First-principles data

Formula; Symmetry; System; Functional; Result
Al2TeS2; No. 9; -; DFT-r2SCAN; "crystallographic density Dx 3.23 g/cc; energy relative to competing phases 76 meV atom⁻¹; cohesive energy Ec 4.03 eV/atom"
CaCuP; No. 194; -; DFT-r2SCAN; "crystallographic density Dx 4.08 g/cc; energy relative to competing phases -133 meV atom⁻¹; cohesive energy Ec 4.13 eV/atom; total DOS at the Fermi energy 0.04 per eV per atom"
KCu2NbS4; No. 40; -; r2SCAN+rVV10; "crystallographic density Dx 3.53 g/cc; energy relative to competing phases -10 meV atom⁻¹; cohesive energy Ec 4.51 eV/atom"
SrCaPb; Pnma; -; DFT-r2SCAN; "crystallographic density Dx 5.20 g/cc; energy relative to competing phases -34 meV atom⁻¹; cohesive energy Ec 3.00 eV/atom"
Ba2CuS3; No. 71; -; DFT-r2SCAN; "crystallographic density Dx 4.42 g/cc; energy relative to competing phases 43 meV atom⁻¹; total DOS at the Fermi energy 0.11 per eV per atom"
Y6Ir5; No. 71; -; DFT-r2SCAN; "crystallographic density Dx 10.48 g/cc; energy relative to competing phases 11 meV atom⁻¹; cohesive energy Ec 6.34 eV/atom; total DOS at the Fermi energy 0.42 per eV per atom"
Nowotny–Juza lithium zinc phosphide; -; -; LAK; "crystallographic density Dx 3.58 g/cc; energy relative to competing phases -122 meV atom⁻¹"
ordered Sn0.25Ge0.5Si0.25; No. 122; -; DFT-r2SCAN; "crystallographic density Dx 4.92 g/cc; energy relative to competing phases 38 meV atom⁻¹; cohesive energy Ec 3.88 eV/atom"
CsSc(SeO4)2; P-3; -; r2SCAN+rVV10; "crystallographic density Dx 3.78 g/cc; energy relative to competing phases -34 meV atom⁻¹; cohesive energy Ec 4.47 eV/atom"
Sc6AsTe2; No. 189; ISPIN = 1; DFT-r2SCAN; "crystallographic density Dx 5.08 g/cc; cohesive energy Ec 4.51 eV/atom; total DOS at the Fermi energy 0.579 per eV per atom"
Nb4Fe4Si7; No. 139; -; DFT-r2SCAN; "crystallographic density Dx 6.63 g/cc; energy relative to competing phases -25 meV atom⁻¹; cohesive energy Ec 5.67 eV/atom; total DOS at the Fermi energy 0.50 per eV per atom"
YHfN2; R-3m; -; DFT-r2SCAN; "crystallographic density Dx 9.52 g/cc; energy relative to competing phases -17 meV atom⁻¹; cohesive energy Ec 6.99 eV/atom; total DOS at the Fermi energy 0.21 per eV per atom"